DFT results

Q: What does HSE06 on r²SCAN geometries give for an O atom (neighbours Ga at 1.92 Å (which has 3 O), Zn at 1.95 Å (4 O), In at 2.06 Å (4 O), In at 2.31 Å (5 O); 2.47 Å from the defect) at an O vacancy (charge +1; the missing O was bonded to 2 In, 1 Ga and 1 Zn; nearest metals Ga at 1.6 Å, In at 2.2 Å, In at 2.3 Å, Zn at 2.6 Å and Ga at 3.2 Å) in amorphous oxide with a metal composition of In:Ga:Zn = 3:1:1 (remark: not checked against measurements; a learned potential made the glass; the structure isn't a minimum in HSE06; it may ionize in a larger cell; this form is never the stable one in HSE06)?
A: The contact hyperfine parameter for O-17 is -85.0 MHz, the ¹⁷O hyperfine tensor eigenvalue closest to zero is -72.0 MHz, the intermediate-magnitude ¹⁷O A-tensor principal component is -72.0 MHz and the oxygen-17 principal hyperfine parameter A of largest magnitude is -110 MHz.

Task: estimate the LAK on r²SCAN geometries result for an O atom (neighbours Ga at 1.85 Å (which has 4 O), Zn at 1.94 Å (4 O), Zn at 1.98 Å (4 O); 2.39 Å from the defect) at interstitial H (charge 0; as H on metal; nearest metals Zn at 2.0 Å, Ga at 2.3 Å, Ga at 2.5 Å, Zn at 2.6 Å and Zn at 2.7 Å) in amorphous InGaZnO4 (remark: a learned potential made the glass; the structure isn't a minimum in HSE06; this form is never the stable one in HSE06).
Answer: contact hyperfine parameter for O-17 -23.7 MHz, ¹⁷O hyperfine tensor eigenvalue closest to zero -13.6 MHz, intermediate-magnitude ¹⁷O A-tensor principal component -14.2 MHz and oxygen-17 principal hyperfine parameter A of largest magnitude -43.2 MHz

Q: What does LAK on r²SCAN geometries give for an O atom (neighbours Zn at 1.94 Å (which has 4 O), Zn at 1.97 Å (5 O), Zn at 2.02 Å (4 O), In at 2.13 Å (4 O); 3.2 Å from the defect) at an O vacancy (charge +1; the missing O was bonded to 1 In, 1 Ga and 1 Zn; nearest metals In at 2.1 Å, Ga at 2.2 Å, Zn at 2.4 Å, Zn at 3.2 Å and Ga at 3.2 Å) in amorphous oxide with a metal composition of In:Ga:Zn = 1:3:6 (remark: not checked against measurements; a learned potential made the glass; it may ionize in a larger cell; this form is never the stable one in HSE06)?
A: The contact hyperfine parameter for O-17 is -48.0 MHz, the ¹⁷O hyperfine tensor eigenvalue closest to zero is -41.2 MHz, the intermediate-magnitude ¹⁷O A-tensor principal component is -41.4 MHz and the oxygen-17 principal hyperfine parameter A of largest magnitude is -61.2 MHz.

Task: estimate the LAK on r²SCAN geometries result for an O atom (neighbours In at 2.14 Å (which has 6 O), In at 2.17 Å (4 O), Zn at 2.20 Å (5 O), In at 2.21 Å (6 O); 3.76 Å from the defect) at an O vacancy holding one H (charge 0; as H on metal; the missing O was bonded to 3 In and 1 Ga; nearest metals In at 2.0 Å, Ga at 2.1 Å, In at 2.2 Å, In at 2.3 Å and Zn at 3.2 Å) in amorphous oxide with a metal composition of In:Ga:Zn = 3:1:2 (remark: not checked against measurements; a learned potential made the glass; it may ionize in a larger cell; this form is never the stable one in HSE06).
Answer: contact hyperfine parameter for O-17 -37.9 MHz, ¹⁷O hyperfine tensor eigenvalue closest to zero -28.7 MHz, intermediate-magnitude ¹⁷O A-tensor principal component -28.9 MHz and oxygen-17 principal hyperfine parameter A of largest magnitude -56.2 MHz

Q: What does LAK on r²SCAN geometries give for an O atom (neighbours In at 2.02 Å (which has 4 O), In at 2.10 Å (6 O), In at 2.12 Å (4 O); 3.11 Å from the defect) at an O vacancy (charge +1; the missing O was bonded to 3 In and 1 Ga; nearest metals In at 2.1 Å, In at 2.1 Å, Ga at 2.4 Å, In at 2.6 Å and In at 3.6 Å) in indium gallium oxide (amorphous, 3 In per 1 Ga) (remark: not checked against measurements; a learned potential made the glass; it may ionize in a larger cell; this form is never the stable one in HSE06)?
A: The contact hyperfine parameter for O-17 is -45.6 MHz, the ¹⁷O hyperfine tensor eigenvalue closest to zero is -38.4 MHz, the intermediate-magnitude ¹⁷O A-tensor principal component is -38.7 MHz and the oxygen-17 principal hyperfine parameter A of largest magnitude is -59.9 MHz.

Task: estimate the HSE06 on r²SCAN geometries result for an O atom (neighbours Zn at 1.96 Å (which has 3 O), Zn at 2.03 Å (4 O), Zn at 2.05 Å (4 O), Zn at 2.22 Å (4 O); 4.25 Å from the defect) at an O vacancy holding one H (charge 0; as H on metal; the missing O was bonded to 1 Ga and 3 Zn; nearest metals Ga at 1.9 Å, Zn at 2.4 Å, Zn at 2.6 Å, Ga at 2.8 Å and Zn at 2.9 Å) in amorphous Ga-Zn oxide (Ga:Zn = 1:1) (remark: not checked against measurements; a learned potential made the glass; this form is never the stable one in HSE06).
Answer: contact hyperfine parameter for O-17 -40.9 MHz, ¹⁷O hyperfine tensor eigenvalue closest to zero -23.9 MHz, intermediate-magnitude ¹⁷O A-tensor principal component -24.1 MHz and oxygen-17 principal hyperfine parameter A of largest magnitude -74.6 MHz

Q: What does LAK on r²SCAN geometries give for an O atom (neighbours Ga at 1.91 Å (which has 3 O), Zn at 2.02 Å (4 O), Zn at 2.03 Å (4 O), Zn at 2.05 Å (4 O); 3.2 Å from the defect) at an O vacancy (charge +1; the missing O was bonded to 2 Ga and 1 Zn; nearest metals Ga at 1.6 Å, Zn at 1.8 Å, Ga at 2.1 Å, Zn at 3.4 Å and Zn at 3.4 Å) in gallium zinc oxide (amorphous, 1 Ga per 5 Zn) (remark: not checked against measurements; a learned potential made the glass; this form is never the stable one in HSE06)?
A: The contact hyperfine parameter for O-17 is -42.3 MHz, the ¹⁷O hyperfine tensor eigenvalue closest to zero is -31.0 MHz, the intermediate-magnitude ¹⁷O A-tensor principal component is -31.2 MHz and the oxygen-17 principal hyperfine parameter A of largest magnitude is -64.7 MHz.

Task: estimate the r²SCAN result for an O atom (neighbours Ga at 1.84 Å (which has 4 O), Ga at 1.86 Å (3 O), Ga at 2.13 Å (5 O); 3.26 Å from the defect) at an O vacancy (charge +1; the missing O was bonded to 2 Ga; nearest metals Ga at 1.8 Å, Ga at 1.9 Å, Ga at 2.6 Å, Ga at 3.6 Å and Ga at 3.6 Å) in amorphous Ga2O3 (remark: not checked against measurements; a learned potential made the glass; the structure isn't a minimum in HSE06; this form is never the stable one in HSE06).
Answer: contact hyperfine parameter for O-17 -17.7 MHz, ¹⁷O hyperfine tensor eigenvalue closest to zero -10.0 MHz, intermediate-magnitude ¹⁷O A-tensor principal component -10.3 MHz and oxygen-17 principal hyperfine parameter A of largest magnitude -32.9 MHz

Task: estimate the r²SCAN result for an O atom (neighbours Ga at 1.83 Å (which has 3 O), In at 2.07 Å (5 O), In at 2.28 Å (6 O); 3.05 Å from the defect) at an O vacancy (charge +1; the missing O was bonded to 1 In and 2 Ga; nearest metals Ga at 1.8 Å, Ga at 1.8 Å, In at 2.5 Å, Ga at 3.0 Å and Zn at 3.2 Å) in amorphous oxide with a metal composition of In:Ga:Zn = 1:3:2 (remark: not checked against measurements; a learned potential made the glass; this form is never the stable one in HSE06).
Answer: contact hyperfine parameter for O-17 -30.4 MHz, ¹⁷O hyperfine tensor eigenvalue closest to zero -15.2 MHz, intermediate-magnitude ¹⁷O A-tensor principal component -16.1 MHz and oxygen-17 principal hyperfine parameter A of largest magnitude -60.0 MHz

Q: What does HSE06 on r²SCAN geometries give for an O atom (neighbours Ga at 1.86 Å (which has 4 O), Zn at 1.95 Å (3 O), In at 2.10 Å (5 O); 2.91 Å from the defect) at an O vacancy (charge +1; the missing O was bonded to 2 Ga and 1 Zn; nearest metals Ga at 1.9 Å, Zn at 1.9 Å, Ga at 1.9 Å, Ga at 3.1 Å and Ga at 3.3 Å) in amorphous In-Ga-Zn oxide (In:Ga:Zn = 1:2:1) (remark: not checked against measurements; a learned potential made the glass; the structure isn't a minimum in HSE06; this form is never the stable one in HSE06)?
A: The contact hyperfine parameter for O-17 is -20.3 MHz, the ¹⁷O hyperfine tensor eigenvalue closest to zero is -14.4 MHz, the intermediate-magnitude ¹⁷O A-tensor principal component is -14.5 MHz and the oxygen-17 principal hyperfine parameter A of largest magnitude is -32.0 MHz.

Q: What does r²SCAN give for an O atom (neighbours Ga at 1.87 Å (which has 5 O), In at 2.09 Å (6 O), In at 2.19 Å (4 O), In at 2.40 Å (6 O); 3.58 Å from the defect) at an O vacancy (charge +1; the missing O was bonded to 2 In and 1 Ga; nearest metals In at 2.0 Å, Ga at 3.1 Å, In at 3.1 Å, Ga at 3.2 Å and Ga at 3.2 Å) in indium gallium oxide (amorphous, 1 In per 1 Ga) (remark: not checked against measurements; a learned potential made the glass; this form is never the stable one in HSE06)?
A: The contact hyperfine parameter for O-17 is -68.0 MHz, the ¹⁷O hyperfine tensor eigenvalue closest to zero is -56.1 MHz, the intermediate-magnitude ¹⁷O A-tensor principal component is -56.2 MHz and the oxygen-17 principal hyperfine parameter A of largest magnitude is -91.6 MHz.